tetragonal Co1 Rh4 V4(001) in #139, 5.5-Å-thick slab by r2SCAN+rVV10 → calculated band gap Eg 0.0 eV
ZrMn6GaGe5 in P-6m2 by optB88-vdW → DOS near EF (about ±0.4 eV) 0.634 states/eV per atom, near-EF spin polarization 21.34 %, maximum local spin moment 2.044 Bohr magnetons
trigonal Ca2 O3 Sr1(101̄0) in #164, 6.0-Å-thick slab by sX-LDA → IP 2.8 eV
tetragonal Al1 Ga2 La1 Mg1 in #119, neutral antisite aluminum on the magnesium sublattice, supercell size: 25 atoms by r2SCAN+D4+SOC → DOS near EF (about ±0.4 eV) 0.413 states/eV per atom
TaRh2Ni in P4/mmm, neutral Rh vacancy, 32-atom cell by optPBE-vdW → DOS near EF (about ±0.4 eV) 0.650 states/eV per atom
rhombohedral calcium stannate in #148, sodium replacing calcium, on 1 of 8 sublattice sites by optB88-vdW (remark: doubtful: it includes the strain energy of another functional's geometry) → ΔE_sub 5.2 eV
hexagonal S8 Ta1 V2 W1 in #187, neutral antisite sulfur on the vanadium sublattice, 36-atom host supercell, chemical potentials taken from the elemental phases by rVV10 → ΔEf 4.7 eV
Cs2SnCl4Br2 in I4/mmm, (100) surface, 11.3 Å film by DFT-HSE06 → surface formation energy 0.1 J m⁻²
tetragonal Cu3 La2 Mg1 Zn4 in #115 by r2SCAN+SOC → DOS near EF (about ±0.4 eV) 0.686 states/eV per atom
tetragonal As3 Pd4 Sb1 Sr2 in #115, neutral antisite antimony on the palladium sublattice (site 1 of 3), supercell size: 30 atoms by DFT-r2SCAN → average nearest-neighbor outward relaxation at the defect site 0.247 Å, maximum host-atom displacement 0.248 Å
orthorhombic Ge4 La2 Pd3 Ti1 in #21, platinum replacing palladium (5-fold site), on 1 of 9 sublattice sites by DFT-PBEsol → DOS near EF (about ±0.4 eV) 0.502 states/eV per atom
Ti4Rh3 in R-3, neutral Ti vacancy (next to 7 Rh and 1 Ti), 28-atom cell, Rh-rich by DFT-HSE06 (remark: doubtful: it includes the strain energy of another functional's geometry) → ΔEf 0.5 eV